DFT-r2SCAN run on MgZrF6 (P4/mmm) finished: volume = 17 Å³ per atom
r²SCAN+D3(BJ) run on LaFCl2 (R3m), +1.5% uniaxial strain along [1-100], other dimensions held finished: hole mass (harmonic mean over directions) = 1.165 m_e, energy relative to the unstrained cell = 1.517 meV/atom, uniaxial stress, positive in tension = 1.604 GPa